Simulation summary

When an In atom (bonded to 5 O; 3.86 Å from the defect) at an O vacancy (charge 0; the missing O was bonded to 4 In; nearest metals In at 1.8 Å, In at 2.1 Å, In at 2.3 Å, In at 2.7 Å and Ga at 3.7 Å) in amorphous In-Ga oxide (In:Ga = 2:1) is calculated with HSE06 on r²SCAN geometries (remark: such values missed their lab check, which had only other elements; a learned potential made the glass), the ¹¹⁵In C_Q is 372 MHz.